* bare (100)-oriented germanium surface with asymmetric dimers in a primitive (2×2) pattern, surface Ge atom (bonded to H and 3 Ge; 0.4 Å below the adsorbate-free surface's top heavy atom) beside the adsorbed product of the step N2H4 → NHNH2* + H* (N2H4 dissociates at a bond to H), coverage 0.78 per nm²: r²SCAN+rVV10 (remark: the product may have lower forms) bond length Ge-H 1.55 Å, shortest bond length Ge-Ge 2.45 Å, longest bond length Ge-Ge 2.58 Å